DFT results

When Ti2Sn3O10 (Cmm2, no. 35) is calculated with r2SCAN+rVV10, the volume is 11.3 Å³ per atom. When the (20-1) facet of Ba16Sn7GeO32 (C2/m, no. 12) is calculated with r2SCAN meta-GGA, the ionization energy is 3.73 eV. When In6WO12 (R-3, no. 148) is calculated with HSE06 hybrid DFT, the theoretical least direct gap is 3.78 eV, the density is 7.58 g/cm³ and the energy above competing phases is 30 meV/atom. We ran r2SCAN meta-GGA on the (100) facet of In4SbTe3 (I4/mmm, no. 139) and found that its adsorption energy of whole H2O in r2SCAN is -0.36 eV. We ran r2SCAN+rVV10 on Zr3AsTe3 (Cm, no. 8) and found that its magnetic moment is 0.00 μB per atom. When Y3Mg2Os (Cmmm, no. 65) is calculated with r2SCAN meta-GGA, the density is 5.63 g/cm³, the energy above competing phases is -2 meV/atom, the cohesive energy is 4.17 eV/atom and the states at Fermi level is 0.43 per eV per atom. When Ti4SiN2 (P63/mmc, no. 194) is calculated with r2SCAN meta-GGA (remark: the magnetic order is undecided), the magnetic moment is 0.12 μB per atom. We ran r2SCAN meta-GGA on the (100) facet of LuCoC2 (Amm2, no. 38) and found that its adsorption energy of whole H2 in r2SCAN is -0.25 eV.